Simulation summary

We ran DFT-r2SCAN on CeTh₂O₆ (No. 164) and found that its formation enthalpy is -4.03 eV/atom.

We ran DFT-r2SCAN on CaZrAsN (No. 129) and found that its formation enthalpy is -0.97 eV/atom.

When Mo₂Mn₄GaAl (No. 166) is calculated with DFT-r2SCAN, the formation enthalpy is -0.10 eV/atom.

When Cs₂Be₂O₃ (No. 14) is calculated with DFT-r2SCAN, the formation enthalpy is -2.25 eV/atom.

When RaBaMn₄P₄ (No. 123) is calculated with DFT-r2SCAN, the formation enthalpy is -1.02 eV/atom.

We ran DFT-r2SCAN on Lu₃PdAg₂Al₃ (No. 189) and found that its formation enthalpy is -0.58 eV/atom.

We ran DFT-r2SCAN on GdCuAs2 (P21/m) and found that its formation enthalpy is -0.92 eV/atom.

When SrGeO3 (Pm-3m) is calculated with DFT-r2SCAN, the formation enthalpy is -2.44 eV/atom.

We ran DFT-r2SCAN on LaCeIr₄ (No. 166) and found that its formation enthalpy is -0.79 eV/atom.

We ran DFT-PBE on IrAl2 (P6422) and found that its formation enthalpy is -0.68 eV/atom.

When Ni2In-type Zr₂Al is calculated with DFT-r2SCAN, the formation enthalpy is -0.39 eV/atom.

We ran HSEsol on Ca₂TmAgTe₄ (No. 65) and found that its formation enthalpy is -1.42 eV/atom.

We ran DFT-r2SCAN on Ti2BeB4 (Immm) and found that its formation enthalpy is -0.39 eV/atom.

We ran DFT-r2SCAN on Pr2Fe2O3Se2 (I4/mmm) and found that its formation enthalpy is -2.18 eV/atom.

We ran DFT-r2SCAN on LuPd2Pb (Pnma) and found that its formation enthalpy is -0.60 eV/atom.

When Y3AgGeS7 (P63) is calculated with DFT-HSE06, the formation enthalpy is -1.56 eV/atom.